Calculated properties

Crystal & System & Theory & Remark & Result \\
\hline
hydroxylated rutile SnO2(110), with 4.7 terminal OH and 4.7 bridging OH per nm² & Cl atom (in Cl3Ti; bonded to Ti; one of 2 alike) of the adsorbed product of the step O-H* + TiCl4 → O-TiCl3* + HCl, coverage 0.78 per nm² & r²SCAN ΔSCF on r²SCAN+rVV10 geometries & its lab check passed, but had no case like this; the product may have lower forms & E$_B$(Cl 2p3/2) (adsorbate-free surface E$_{vac}$ = 0, calibrated to one experimental line) 203.23 eV \\
bare Ni(111) & Cl atom (bonded to 3 Ni of the surface) of reacted MoO2Cl2 (split into ClMoO2 (on Ni) and Cl (on Ni)), coverage 1.20 per nm² & PBEsol ΔSCF on r²SCAN+rVV10 geometries & its lab check passed, but had no case like this; other products may be lower & E$_B$(Cl 2p3/2) (E$_F$ = 0, calibrated to one experimental line) 198.61 eV \\
am-HfO$_2$ with a surface F concentration of 6.7 at./nm² & Cl atom (bonded to Ti; Cl-Ti 2.19 Å) of intact adsorbed TiCl4, coverage 0.84 per nm² & PBEsol ΔSCF on r²SCAN+rVV10 geometries & its lab check passed, but had no case like this; one small patch, and a learned potential made the glass; the surface is metastable, as it has a lower form; a bond of the surface opens & E$_B$(Cl 2p3/2) (adsorbate-free surface E$_{vac}$ = 0, calibrated to one experimental line) 204.15 eV \\
hydroxylated ($\bar{1}$11) surface of monoclinic ZrO$_2$ with 4.5 bridging OH groups per nm² & Cl atom (bonded to Si, and to Zr of the surface; accepting an H bond from O) of intact adsorbed SiH2Cl2, coverage 0.75 per nm² & r²SCAN ΔSCF on r²SCAN+rVV10 geometries & its lab check passed, but had no case like this; at best metastable, as a reacted form is lower; a bond of the surface opens & E$_B$(Cl 2p3/2) (adsorbate-free surface E$_{vac}$ = 0, calibrated to one experimental line) 203.10 eV \\
hydroxylated α-Al2O3(0001), with 15.3 bridging OH per nm² & Cl atom (bonded to Sn; accepting 2 H bonds from O; one of 2 alike) of intact adsorbed SnCl2, coverage 0.73 per nm² & PBEsol ΔSCF on r²SCAN+rVV10 geometries & its lab check passed, but had no case like this & E$_B$(Cl 2p3/2) (adsorbate-free surface E$_{vac}$ = 0, calibrated to one experimental line) 202.26 eV \\
bare Co(0001) & Cl atom (in Cl3OW; bonded to W) of reacted WOCl4 (split into Cl3OW (on Co) and Cl (on Co)), coverage 1.19 per nm² & RPBE ΔSCF on r²SCAN+rVV10 geometries & its lab check passed, but had no case like this; other products may be lower & E$_B$(Cl 2p3/2) (E$_F$ = 0, calibrated to one experimental line) 198.34 eV \\
bare zinc-blende ZnS(110) & Cl atom (bonded to Si, and to Zn of the surface) of intact adsorbed SiMe3Cl, coverage 0.82 per nm² & PBEsol ΔSCF on r²SCAN+rVV10 geometries & its lab check passed, but had no case like this & E$_B$(Cl 2p3/2) (adsorbate-free surface E$_{vac}$ = 0, calibrated to one experimental line) 205.19 eV \\
α-cristobalite SiO2(101) with 4.9 single silanols per nm² & Cl atom (in C6H18BiClSbSi2; bonded to Bi; accepting an H bond from O) of the adsorbed product of the step O-BiCl2* + Sb(SiMe3)3 → O-BiCl(Sb(SiMe3)2)* + SiMe3Cl (earlier: BiCl3 binds at O-H and loses Cl as HCl), coverage 0.61 per nm² & PBEsol ΔSCF on r²SCAN+rVV10 geometries & its lab check passed, but had no case like this; the product may have lower forms; less sure, as electrons probably drifted into a level that the hole pulls down & E$_B$(Cl 2p3/2) (adsorbate-free surface E$_{vac}$ = 0, calibrated to one experimental line) 204.05 eV \\
W(110), with half a layer of O in threefold hollows (2×1) & Cl atom (in Cl3Ti; bonded to Ti, and to 2 W of the surface) of the adsorbed product of the step TiCl4 → TiCl3* + Cl*, coverage 0.88 per nm² & r²SCAN ΔSCF on r²SCAN+rVV10 geometries & its lab check passed, but had no case like this; the product may have lower forms & E$_B$(Cl 2p3/2) (E$_F$ = 0, calibrated to one experimental line) 198.85 eV \\
pristine GaN (10$\bar{1}$0) facet & Cl atom (bonded to Al, and to Ga of the surface) of intact adsorbed AlMe2Cl, coverage 1.01 per nm² & PBEsol ΔSCF on r²SCAN+rVV10 geometries & its lab check passed, but had no case like this; at best metastable, as a reacted form is lower & E$_B$(Cl 2p3/2) (adsorbate-free surface E$_{vac}$ = 0, calibrated to one experimental line) 204.37 eV \\
clean Rh(111) surface & Cl atom (in ClGa; bonded to Ga) of reacted GaCl3 (split into ClGa (on Rh) and 2 × Cl (on Rh)), coverage 1.01 per nm² & RPBE ΔSCF on r²SCAN+rVV10 geometries & its lab check passed, but had no case like this; other products may be lower; a charge-transfer final state, so the main line may lie higher & E$_B$(Cl 2p3/2) (E$_F$ = 0, calibrated to one experimental line) 198.37 eV \\
clean Ir(111) surface & Cl atom (bonded to Ir of the surface; one of 4 alike) of intact adsorbed SnCl4, coverage 0.98 per nm² & PBEsol ΔSCF on r²SCAN+rVV10 geometries & its lab check passed, but had no case like this; partly dissociated, with a bond stretched by over 18%; at best metastable, as a reacted form is lower & E$_B$(Cl 2p3/2) (E$_F$ = 0, calibrated to one experimental line) 197.63 eV \\
bare diamond(100), with symmetric dimers (2×1) & Cl atom (bonded to Hf, and to C of the surface) of intact adsorbed HfCl4, coverage 0.99 per nm² & PBEsol ΔSCF on r²SCAN+rVV10 geometries & its lab check passed, but had no case like this; a lower magnetic state wasn't used & E$_B$(Cl 2p3/2) (adsorbate-free surface E$_{vac}$ = 0, calibrated to one experimental line) 205.78 eV \\
silicon (100) surface (2×1) whose dimers each carry one hydrogen atom and one OH group, with all the groups on the same side of the row & Cl atom (in Cl2P; bonded to P; one of 2 alike) of reacted PCl3 (split into Cl2P (on Si) and Cl (on Si)), coverage 0.85 per nm² & PBEsol ΔSCF on r²SCAN+rVV10 geometries & its lab check passed, but had no case like this; the surface is metastable, as it has a lower form; other products may be lower & E$_B$(Cl 2p3/2) (adsorbate-free surface E$_{vac}$ = 0, calibrated to one experimental line) 204.04 eV \\
hydroxylated hexagonal La2O3(0001), with 10.0 OH per nm² & Cl atom (bonded to 2 La of the surface; accepting 2 H bonds from O) of reacted HCl (split into Cl (on La) and H (on O)), coverage 0.83 per nm² & HSE06 ΔSCF on r²SCAN+rVV10 geometries & its lab check passed, but had no case like this; one of several forms of this termination; the surface is metastable, as it has a lower form; other products may be lower; a little less sure, as it converged slowly & E$_B$(Cl 2p3/2) (adsorbate-free surface E$_{vac}$ = 0, calibrated to one experimental line) 201.68 eV \\
β-Si$_3$N$_4$(0001) surface with 6.0 NH$_2$ and 6.0 NH groups per nm² & Cl atom (in Cl3H5HfN3Ti; bonded to Ti; one of 2 alike) of the adsorbed product of the step Hf-N-H* + TiCl4 → Hf-N-TiCl3* + HCl (earlier: HfCl4 binds at N-H and loses Cl as HCl, then NH3 replaces the grafted group's Cl with NH2, releasing HCl (three times)), coverage 0.67 per nm² & HSE06 ΔSCF on r²SCAN+rVV10 geometries & its lab check passed, but had no case like this; the product may have lower forms & E$_B$(Cl 2p3/2) (adsorbate-free surface E$_{vac}$ = 0, calibrated to one experimental line) 201.72 eV \\
hydroxylated MgO(111) (13.1 bridging OH/nm²) & Cl atom (in Cl3Ti; bonded to Ti; accepting an H bond from O; Cl-Ti 2.46 Å) of the adsorbed product of the step O-H* + TiCl4 → O-TiCl3* + HCl, coverage 1.09 per nm² & HSE06 ΔSCF on r²SCAN+rVV10 geometries & its lab check passed, but had no case like this; the product may have lower forms & E$_B$(Cl 2p3/2) (adsorbate-free surface E$_{vac}$ = 0, calibrated to one experimental line) 200.53 eV \\
clean Al(111) surface & Cl atom (bonded to Ta; Cl-Ta 2.43 Å) of intact adsorbed TaCl5, coverage 0.91 per nm² & r²SCAN ΔSCF on r²SCAN+rVV10 geometries & its lab check passed, but had no case like this & E$_B$(Cl 2p3/2) (E$_F$ = 0, calibrated to one experimental line) 198.15 eV \\
bare β-Ga2O3(010) & Cl atom (in Cl2HSi; bonded to Si) of reacted SiHCl3 (split into Cl2HSi (on Ga and O) and Cl (on Ga)), coverage 0.73 per nm² & r²SCAN ΔSCF on r²SCAN+rVV10 geometries & its lab check passed, but had no case like this; the surface is metastable, as it has a lower form; other products may be lower & E$_B$(Cl 2p3/2) (adsorbate-free surface E$_{vac}$ = 0, calibrated to one experimental line) 206.41 eV \\
(OH + H)/Si$_{0.5}$Ge$_{0.5}$(100) (Si–OH and Ge–H on each dimer, alternate sides of the row) & Cl atom (bonded to Si of the surface) of reacted Cl2 (split into Cl (on Ge) and Cl (on Si)), coverage 0.82 per nm² & HSE06 ΔSCF on r²SCAN+rVV10 geometries & one random arrangement of the alloy; other products may be lower & E$_B$(Cl 2p3/2) (adsorbate-free surface E$_{vac}$ = 0, calibrated to one experimental line) 203.67 eV \\
clean Cu(100) surface & Cl atom (bonded to Mo) of intact adsorbed MoO2Cl2, coverage 0.99 per nm² & PBEsol ΔSCF on r²SCAN+rVV10 geometries & its lab check passed, but had no case like this; at best metastable, as a reacted form is lower; a charge-transfer final state, so the main line may lie higher & E$_B$(Cl 2p3/2) (E$_F$ = 0, calibrated to one experimental line) 198.49 eV \\
amorphous InGaZnO$_4$ with an amorphous Al$_2$O$_3$ overlayer & added Cl atom (bonded to 1 Al at 2.18 Å and 1 In at 2.58 Å with an angle of 108°; 2.1 Å into the amorphous Al2O3 from the interface) at an O vacancy with added Cl (charge +1; 2.1 Å into the amorphous Al2O3 from the interface) in a stack & PBEsol ΔSCF on HSE06 geometries & atoms' shifts narrowly missed their lab check; one small model of the interface; includes a wider rearrangement of the stack & core-level Cl 2p3/2 binding energy (on a scale that puts the mean O 1s line of the amorphous Al2O3 at 531 eV, calibrated to one measured line of each element) 199.68 eV \\
hydroxyl-terminated wurtzite ZnO(0001) with bridging OH at a surface density of 5.6 nm⁻² & Cl atom (in Cl4Ta; bonded to Ta; Cl-Ta 2.42 Å) of reacted TaCl5 (split into Cl4Ta (on O and Zn) and Cl (on Zn)), coverage 0.92 per nm² & r²SCAN ΔSCF on r²SCAN+rVV10 geometries & its lab check passed, but had no case like this; the slab has an unscreened polarization field; the slab's own field lowers the top's lines by roughly 0.2 eV against the substrate's; other products may be lower & E$_B$(Cl 2p3/2) (adsorbate-free surface E$_{vac}$ = 0, calibrated to one experimental line) 201.20 eV \\
θ-TaN(0001), with a full layer of NH in the places of the next N & Cl atom (in Cl3H2NTa; bonded to Ta; accepting 2 H bonds from N; one of 3 alike) of the adsorbed product of the step N-TaCl4* + NH2 → N-TaCl3(NH2)* + Cl (earlier: TaCl5 binds at N-H and loses Cl as HCl), coverage 1.12 per nm² & RPBE ΔSCF on r²SCAN+rVV10 geometries & its lab check passed, but had no case like this; an idealized termination; the slab is probably too thin, so it may be 0.4 eV off; the product may have lower forms & E$_B$(Cl 2p3/2) (E$_F$ = 0, calibrated to one experimental line) 198.83 eV \\
a-Si$_2$N$_2$O terminated by NH$_2$ (1.7 nm⁻²), OH (3.4 nm⁻²) and NH (3.4 nm⁻²) & Cl atom (bonded to Al; accepting an H bond from N; one of 3 alike) of intact adsorbed AlCl3, coverage 0.85 per nm² & PBEsol ΔSCF on r²SCAN+rVV10 geometries & its lab check passed, but had no case like this; one small patch, and a learned potential made the glass; the surface is metastable, as it has a lower form; a bond of the surface opens & E$_B$(Cl 2p3/2) (adsorbate-free surface E$_{vac}$ = 0, calibrated to one experimental line) 203.29 eV \\
clean C54-TiSi$_2$(001) slab & Cl atom (bonded to Ti of the surface; one of 2 alike) of reacted SnCl4 (split into Cl2Sn (on Si and Ti) and 2 × Cl (on Ti)), coverage 0.64 per nm² & RPBE ΔSCF on r²SCAN+rVV10 geometries & its lab check passed, but had no case like this; the thin slab distorts; the surface is metastable, as it has a lower form; other products may be lower & E$_B$(Cl 2p3/2) (E$_F$ = 0, calibrated to one experimental line) 198.00 eV \\
bare NiSi(010), in the setting Pnma, whose b is the shortest axis & Cl atom (bonded to Al, and to Si of the surface) of intact adsorbed AlMeCl2, coverage 0.89 per nm² & RPBE ΔSCF on r²SCAN+rVV10 geometries & its lab check passed, but had no case like this; the thin slab distorts; the surface is metastable, as it has a lower form; at best metastable, as a reacted form is lower & E$_B$(Cl 2p3/2) (E$_F$ = 0, calibrated to one experimental line) 199.47 eV \\
fluorinated bixbyite In$_2$O$_3$(111) surface (3.4 bridging F/nm²) & Cl atom (bonded to 2 In of the surface) of reacted SiMe3Cl (split into C3H9FSi (with F from the slab, with no bond to the surface) and Cl (on In)), coverage 0.56 per nm² & HSE06 ΔSCF on r²SCAN+rVV10 geometries & its lab check passed, but had no case like this; other products may be lower & E$_B$(Cl 2p3/2) (adsorbate-free surface E$_{vac}$ = 0, calibrated to one experimental line) 204.07 eV \\
bare AlN(10-10) & Cl atom (in Cl3Ti; bonded to Ti, and to Al of the surface; Cl-Ti 2.49 Å, Cl-surface Al 2.27 Å) of the adsorbed product of the step TiCl4 → TiCl3* + Cl*, coverage 1.08 per nm² & PBEsol ΔSCF on r²SCAN+rVV10 geometries & its lab check passed, but had no case like this; the product may have lower forms & E$_B$(Cl 2p3/2) (adsorbate-free surface E$_{vac}$ = 0, calibrated to one experimental line) 204.91 eV \\
clean Pt(111) surface & Cl atom (bonded to 3 Pt of the surface; one of 2 alike) of reacted Cl2 (split into 2 × Cl (on Pt)), coverage 0.94 per nm² & PBEsol ΔSCF on r²SCAN+rVV10 geometries & other products may be lower & E$_B$(Cl 2p3/2) (E$_F$ = 0, calibrated to one experimental line) 198.52 eV \\